Calculations on orthorhombic cobalt nickel silicide (CoNi2Si6) (space group Immm, orthorhombic) with phonons alone in PBEsol, at 300 K yield a mean free path of electrons at 300 K of 29.5 nm.

With HSE06 hybrid DFT, we obtain for orthorhombic thallium strontium titanium selenide (Tl2SrTiSe4) (space group P21212, orthorhombic) a calculated least direct gap of 2.49 eV and a calculated band gap with spin-orbit coupling of 2.16 eV.

With r2SCAN meta-GGA, we obtain for cubic Li-Al compound Li3Al (space group Pm-3m, cubic) a net moment of 0.0 μB per atom.

Calculations on trigonal calcium zirconium titanium nitride (CaZrTiN3) (space group P3m1, trigonal) with r²SCAN+rVV10, from the optical spectrum yield a plasma energy of the free electrons of 3.88 eV.

Calculations on monoclinic cesium indium selenide (CsInSe2) (space group C2/c, monoclinic) (temperature: 300) with r²SCAN+rVV10 yield a lattice thermal conductivity in its best direction at 300 K by the Boltzmann equation in r2SCAN of 0.48 W/(m K), a mean lattice thermal conductivity with one isotope of each element at 300 K by the Boltzmann equation in r2SCAN of 0.41 W/(m K), a share of the heat-carrying phonons' scattering that is by four-phonon collisions at 300 K by the Boltzmann equation in r2SCAN of 21.4 %, a free path beyond which half of the heat is carried at 300 K by the Boltzmann equation in r2SCAN of 18.7 nm, a lattice thermal conductivity along a at 300 K by the Boltzmann equation in r2SCAN of 0.48 W/(m K) and a lattice thermal conductivity along b at 300 K by the Boltzmann equation in r2SCAN of 0.47 W/(m K).

With r²SCAN's bands fitted to HSE06's (with spin-orbit coupling), we obtain for monoclinic Ag2Ga2TeS3 (space group C2, monoclinic) a band gap of the bands used, in HSE06 with spin-orbit coupling of 1.86 eV.

With r2SCAN meta-GGA, we obtain for tetragonal scandium oxide (Sc2O) (space group I41/amd, tetragonal) a volume of 16 Å³ per atom.

Calculations on the (121) surface of PtAu4 (space group I4/m) with r2SCAN meta-GGA yield a surface energy of 1.0 J/m².

With r2SCAN meta-GGA, we obtain for a (102)-oriented tetragonal Sc4GaGe3O4 surface (space group P-4m2, tetragonal) a surface energy of 0.9 J/m².

With r2SCAN meta-GGA, we obtain for triclinic Zn2Ga10SiAs2Te13 (space group P1, triclinic) a density of 5.26 g/cm³, an energy above competing phases of 34 meV/atom and a cohesive energy of 2.95 eV/atom.

With DD-r²SCANH with spin-orbit coupling, we obtain for cubic CsAuGe2Cl6 (space group Pa-3, cubic) an excess of the least direct gap over the band gap by DD-r2SCANH of 0.00 eV.

Calculations on a (130)-oriented surface of orthorhombic copper nickel oxide (CuNi3O6) (space group Cmmm, orthorhombic) with r2SCAN meta-GGA yield a surface energy of 1.7 J/m².

Calculations on a (210)-oriented tetragonal Hf-Zr-Au compound HfZrAu4 surface (space group P4/mmm, tetragonal) with r2SCAN meta-GGA yield a surface energy of 1.5 J/m².

Calculations on a (010)-oriented orthorhombic NaLi3CuAgSb2 surface (space group Pmm2, orthorhombic) with r²SCAN+rVV10 yield a surface energy of 0.6 J/m².

With r²SCAN+U, we obtain for the (021) surface of PbCu2O2 (space group C2/c) a surface energy of 0.6 J/m².

With HSE06 hybrid DFT, we obtain for tetragonal lead tin selenide (Pb4SnSe5) (space group I4/m, tetragonal) (remark: without spin-orbit coupling) a calculated band gap of 0.4 eV.

With r2SCAN meta-GGA, we obtain for hexagonal lutetium nickel phosphide (Lu2NiP2) (space group P63/mmc, hexagonal) a net moment of 0.0 μB per atom.

Calculations on monoclinic HgCdIn2Sb2Te2 (space group C2, monoclinic) (temperature: 300) with Boltzmann equation in PET-MAD, on a structure that the potential relaxed and DFT didn't yield a mean lattice thermal conductivity at 300 K by the Boltzmann equation in a learned potential of 1.23 W/(m K), a lattice thermal conductivity in its best direction at 300 K by the Boltzmann equation in a learned potential of 1.32 W/(m K), a lattice thermal conductivity in its worst direction at 300 K by the Boltzmann equation in a learned potential of 1.09 W/(m K), a ratio of the best direction's lattice thermal conductivity to the worst's at 300 K by the Boltzmann equation in a learned potential of 1.21, a mean lattice thermal conductivity with one isotope of each element at 300 K by the Boltzmann equation in a learned potential of 1.24 W/(m K) and a mean width of the phonons, as a share of their frequency, at 300 K by the Boltzmann equation in a learned potential of 2.96 %.

Calculations on monoclinic copper nickel tin oxide (Cu2NiSnO4) (space group P2/m, monoclinic) (temperature: 300) with Boltzmann equation in r²SCAN+U (remark: without scattering by spins) yield a mean lattice thermal conductivity in r2SCAN+U at 300 K of 19.8 W/(m K), a lattice thermal conductivity in its worst direction at 300 K by the Boltzmann equation in r2SCAN+U of 13.10 W/(m K) and a ratio of the best direction's lattice thermal conductivity to the worst's at 300 K by the Boltzmann equation in r2SCAN+U of 2.37.

With r2SCAN meta-GGA, we obtain for monoclinic Na7CN2 (space group C2/m, monoclinic) a volume of 25 Å³ per atom.

With HSE06 hybrid DFT, we obtain for TlBiO2 (space group Cm) a calculated least direct gap of 1.08 eV.

Calculations on GaP (space group P42/mnm) (temperature: 300, bands: hse06, doping: 19) with r²SCAN's bands fitted to HSE06's (without spin-orbit coupling) yield a band gap of the bands used, in HSE06, negative for an overlap of 1.86 eV.

With r2SCAN meta-GGA, we obtain for orthorhombic Co-Pt compound Co2Pt (space group Cmcm, orthorhombic) a volume of 12 Å³ per atom.

Calculations on hexagonal Ho-Cu-Bi compound Ho5CuBi3 (space group P63/mcm, hexagonal) with r2SCAN meta-GGA yield a bulk modulus of 67 GPa.